{"formula": "HgGeS", "case": "(11-20)-oriented film, thickness ~9 Å, Si replacing the outermost Ge atoms", "xc": "GGA-PBEsol", "IP [eV]": 5.19}
{"formula": "(100) tetragonal Cs2RhF4Cl2 surface", "sg": "I4/mmm", "case": "13.8 Å slab", "xc": "BEEF-vdW", "IP [eV]": 6.45}
{"formula": "rubidium hafnium chloride", "case": "(10-11)-oriented film, approximately 12 Å thick, {111} in cubic notation, with cesium replacing the outermost rubidium", "xc": "HSE", "IP [eV]": 7.62}
{"formula": "(11-20) trigonal ordered Ba0.5Sr0.5ZnSi0.5Sn0.5 surface", "sg": "P3m1", "case": "4.4 Å slab", "xc": "GGA-PBEsol", "IP [eV]": 3.13}
{"formula": "(100) tetragonal SnHg3S4 surface", "sg": "I-42m", "case": "6.0 Å slab", "xc": "r²SCAN", "IP [eV]": 6.08}
{"formula": "IrAsTe", "case": "(010)-oriented film, thickness ~12 Å, Se replacing the outermost Te atoms", "xc": "OFR2", "IP [eV]": 5.33}
{"formula": "(11-20) hexagonal Y2PdAs2 surface", "sg": "P6_3mc", "case": "4.2 Å slab", "xc": "r²SCAN", "IP [eV]": 4.32}
{"formula": "(110) tetragonal Li4UO5 surface", "sg": "I4/m", "case": "9.5 Å slab", "xc": "sX-LDA", "IP [eV]": 6.75}
{"formula": "La2WN4", "sg": "Fddd", "case": "(001) surface, 9.8 Å film", "xc": "HSE", "IP [eV]": 5.49}
{"formula": "(100) monoclinic ordered GaP0.4As0.4Sb0.2 surface", "sg": "C2", "case": "17.9 Å slab", "xc": "LDA", "IP [eV]": 4.99}
{"formula": "(101) tetragonal TlAlPo2 surface", "sg": "I4/mcm", "case": "10.7 Å slab", "xc": "HSE12", "IP [eV]": 4.94}
{"formula": "(010) monoclinic Sn5S6 surface", "sg": "C2/m", "case": "16.9 Å slab", "xc": "optB86b-vdW", "IP [eV]": 5.02}
{"formula": "La2STe2", "sg": "Cmc21", "case": "(100) surface, 9.0 Å film", "xc": "HSE", "IP [eV]": 4.84}
{"formula": "(100) orthorhombic Cd2OSe surface", "sg": "Pnma", "case": "15.0 Å slab", "xc": "HSE", "IP [eV]": 5.31}
{"formula": "Lu2ZrO5", "case": "(001) film, about 11 Å thick (on the ordered crystal's own axes), with Y for the outermost Lu", "xc": "HSE12s+SOC", "IP [eV]": 5.57}
{"formula": "GaAlS3", "case": "two-dimensional structure", "xc": "BLYP", "IP [eV]": 6.51}
{"formula": "Na3Ba3As2Bi", "case": "(10-10)-oriented film, slab thickness of about 7 Å, surface indexed in the ordered cell", "xc": "HSE", "IP [eV]": 2.38}
{"formula": "(10-10) trigonal potassium chromium disulfide surface", "sg": "P-3m1", "case": "6.2 Å slab", "xc": "HSE", "IP [eV]": 5.12}
{"formula": "Ac2SnAt2", "case": "two-dimensional structure", "xc": "optB86b-vdW", "IP [eV]": 4.55}
{"formula": "SrZrPdTe3", "sg": "P21/m", "case": "(010) surface, 8.2 Å film", "xc": "GGA-PBEsol", "IP [eV]": 4.34}
{"formula": "monoclinic HfSTe", "sg": "Pm", "case": "two-dimensional structure, 1L nanosheet", "xc": "r²SCAN+D3(BJ)", "remark": "doubtful: the cells may differ in a second way, such as a distortion that only some of them made, so their differences needn't come from the stated change", "IP [eV]": 5.07}
{"formula": "monoclinic CaTlI3", "sg": "P2_1/m", "case": "two-dimensional structure, number of layers: 4", "xc": "SOGGA", "IP [eV]": 5.79}
{"formula": "Pb4O2SBr2", "sg": "C2/m", "case": "(010) surface, 6.1 Å film", "xc": "GGA-PBEsol", "IP [eV]": 4.99}
{"formula": "InGa2P2Sb", "sg": "Imm2", "case": "(100) surface, 8.1 Å film", "xc": "GGA-PBEsol", "IP [eV]": 4.75}